DFT results

film of orthorhombic CuSe$_2$(010) on cubic TbHg(110) / r2SCAN+rVV10 / work per unit area to separate the interface into two free surfaces 3.22 J/m2 / minimum distance across the interface d$_{min}$ 2.69 Å / contact potential V$_c$ 1.52 eV
film of tetragonal Ti$_3$Ge(101) on cubic Pd$_3$Sn(111) / r2SCAN+rVV10 / work per unit area to separate the interface into two free surfaces 3.37 J/m2 / minimum distance across the interface d$_{min}$ 2.44 Å / contact potential V$_c$ -0.66 eV
film of D019 Ti$_3$Al(10$\bar{1}$0) on TiO$_2$(101) (I4$_1$/amd) / r2SCAN+rVV10 (remark: this method failed a lab check: work of separation) / work per unit area to separate the interface into two free surfaces 2.56 J/m2
film of tetragonal Pt$_3$Ge(112) on tetragonal Si$_3$Ge(112) [diamond structure (110)] / r2SCAN+rVV10 (remark: this method failed a lab check: work of separation) / work per unit area to separate the interface into two free surfaces 3.29 J/m2
Pnma PrScO3(001) on Fm-3m PbS(110) / r2SCAN+rVV10 / work per unit area to separate the interface into two free surfaces 1.12 J/m2 / minimum distance across the interface d$_{min}$ 2.29 Å / interface dipole -0.24 eV
film of cubic FeSi(100) on h-YInO$_3$(10$\bar{1}$0) / r2SCAN+rVV10 / work per unit area to separate the interface into two free surfaces 2.11 J/m2 / minimum distance across the interface d$_{min}$ 1.80 Å / interface dipole 1.68 eV
F-43m NiMnSb(111) on P63/mmc Ti3AlC2(0001) / r2SCAN+rVV10 / work per unit area to separate the interface into two free surfaces 3.42 J/m2 / minimum distance across the interface d$_{min}$ 2.50 Å / contact potential V$_c$ -0.28 eV
film of tetragonal HfSiS(001) on cubic spinel ZnAl$_2$S$_4$(100) / r2SCAN+rVV10 (remark: this method failed a lab check: work of separation) / work per unit area to separate the interface into two free surfaces 0.36 J/m2
hexagonal CuAlO2(10-10) on RbLaS2(0001) / r2SCAN+rVV10 / work per unit area to separate the interface into two free surfaces 0.17 J/m2 / minimum distance across the interface d$_{min}$ 2.91 Å / interface dipole 0.62 eV
film of cubic GeTe(111) on trigonal SrMg$_2$Sb$_2$(0001) / r2SCAN+rVV10 / work per unit area to separate the interface into two free surfaces 0.59 J/m2 / minimum distance across the interface d$_{min}$ 2.65 Å / interface dipole 0.57 eV
film of hexagonal NbAu$_2$(10$\bar{1}$0) on B35 CoSn(0001) / r2SCAN+rVV10 / work per unit area to separate the interface into two free surfaces 4.78 J/m2 / minimum distance across the interface d$_{min}$ 2.30 Å / contact potential V$_c$ -0.50 eV
film of orthorhombic Na$_3$AgO$_2$(110) on cubic GeTe(100) / r2SCAN+rVV10 / work per unit area to separate the interface into two free surfaces 0.84 J/m2 / minimum distance across the interface d$_{min}$ 1.82 Å / interface dipole -1.90 eV